Q: What does PET-MAD-S 1.6 (machine-learned potential) give for NaCuSi (P6₃/mmc, hexagonal) (remark: without LO-TO splitting)?
A: The highest phonon wavenumber at q = 0 (without LO–TO splitting) is 362 1/cm.

Q: What does DFT (LDA) give for TaVN₂ (P-6m2, hexagonal)?
A: The cell volume per atom is 9.3 Å³ per atom.

Task: estimate the DFT-PBEsol result for Sc₂InYN₄ (R-3m, rhombohedral).
Answer: cell volume per atom 12.3 Å³ per atom

Q: What does DFT-PBE give for ordered Sc₀.₅Ga₀.₅N (R-3m, rhombohedral) (-0.5% equibiaxial strain in (0001))?
A: The cell volume per atom is 10.6 Å³ per atom.

Task: estimate the DFT-PBEsol result for B3N2P (I-4m2) (-1% biaxial strain in the (100) plane).
Answer: c-axis length 11.74 Å, density 3.386 g/cm^3, mean nearest-neighbour (NN) spacing 1.656 Å, shortest center-to-vertex distance in the N coordination polyhedron 1.612 Å, maximum distance from N to its first-shell neighbors 1.629 Å and perpendicular strain ε_⊥ along the (100) normal 0.332 %

Q: What does GFN1-xTB (tight binding) give for ordered Si₀.₅Ge₀.₅ (P-3m1, trigonal) (under uniaxial strain of +3.6% in the [0001] direction)?
A: The cell volume per atom is 23.6 Å³ per atom.

Task: estimate the DFT-r2SCAN result for cubic KTO (-1.2% equibiaxial strain in (001)).
Answer: strain energy E_s 6.494 meV/atom and direction-averaged in-plane stress σ_ip (positive for tension) -6.636 GPa

Q: What does DFT-PBE give for O3-NaTiO₂?
A: The cell volume per atom is 10.7 Å³ per atom.

Task: estimate the DFT-r2SCAN result for BaCd (Pm-3m, cubic).
Answer: cell volume per atom 38.1 Å³ per atom

Task: estimate the DFT-PBEsol result for AlB2-type lutetium diboride (P6/mmm, hexagonal).
Answer: single-crystal elastic constant C33 359.6 GPa, single-crystal elastic constant C44 190.9 GPa, Drude ħω_p (rms average over x, y and z) 5.900 eV, Drude ħω_p (ab-plane component) 6.008 eV, Drude ħω_p (c-axis component) 5.678 eV and ρ × λ (directional average) 10.04 10⁻¹⁶ Ω m²

Task: estimate the PW91 result for AlVC2 (R-3m) (on the lattice of AlNbC2).
Answer: N(E) within ~0.2 eV of E_F 0.293 states/eV per atom and average Fermi velocity 4.465 10⁵ m/s

Task: estimate the DFT-PBEsol result for AgAl₃ (Pm-3m, cubic).
Answer: K_0 91 GPa